r²SCAN ΔSCF on HSE06 geometries gives an In atom (bonded to 4 O at 2.07 to 2.31 Å and 1 S at 2.46 Å; bonded to the added S; 1.2 Å into the amorphous InGaZnO4 from the interface) at an O vacancy with added S (charge 0; 0.3 Å into the amorphous Al2O3 from the interface) in a stack of amorphous Al2O3 on amorphous InGaZnO4 (remark: atoms' shifts narrowly missed their lab check; one small model of the interface; includes a wider rearrangement of the stack) an In 3d binding energy shift with respect to the same atom without the defect of -0.16 eV. HSE06 ΔSCF on r²SCAN geometries gives an In atom (neighbours O at 2.07, 2.08, 2.09, 2.10 and 2.59 Å; nearest metal Ga at 3.14 Å; 2.73 Å from the defect) at interstitial H (charge +1; as a hydroxyl; nearest metals Ga at 2.3 Å, Ga at 2.7 Å, In at 2.7 Å, Ga at 2.8 Å and Ga at 2.9 Å) in amorphous indium-gallium oxide (1:2 In:Ga) (remark: not checked against measurements; a learned potential made the glass; includes a lasting rearrangement of the glass; without the cell's charged background, about 0.2 eV higher per unit of positive charge) an In 3d binding energy relative to the average for indium in the defect-free film of 0.27 eV. HSE06 ΔSCF on r²SCAN geometries predicts that the nearest metal to an H on metal at an O vacancy holding two H (charge 0) in amorphous In-Zn oxide (In:Zn = 5:1) (remark: not checked against measurements; a learned potential made the glass; some sites aren't minima in HSE06; some sites include a lasting rearrangement of the glass) has an average In 3d binding energy shift for 12 sites occupied by In, with respect to the In average in the defect-free film of 0.15 eV, a ΔE_B(In 3d) relative to the In average in the defect-free film (minimum of 12 In sites) of -0.07 eV, a ΔBE(In 3d) relative to the In mean in the defect-free film (max of 12 In sites) of 0.46 eV, a 1-sigma scatter of the In 3d core-electron binding energy shift (ΔCEBE) across 12 sites where the atom concerned is indium of 0.16 eV, an average In 3d BE shift for the 6 sites with 4 O and 1 H nearest neighbors (vs. the In mean in the defect-free film) of 0.20 eV and an average In 3d BE shift for the 3 sites with 5 O and 1 H nearest neighbors (vs. the In mean in the defect-free film) of 0.06 eV. r²SCAN ΔSCF on HSE06 geometries gives an In atom (bonded to 6 O at 2.03 to 2.37 Å; 3.2 Å from the defect's centre; 1.8 Å into the amorphous InGaZnO4 from the interface) at a Ga vacancy with added H (charge -2; 3.0 Å into the amorphous InGaZnO4 from the interface) in a stack of amorphous SiO2 on amorphous InGaZnO4 (remark: atoms' shifts narrowly missed their lab check; one small model of the interface; includes a wider rearrangement of the stack) a core-level shift (CLS) of In 3d from its mean binding energy inside the pristine (defect-free) amorphous InGaZnO4 of -0.37 eV.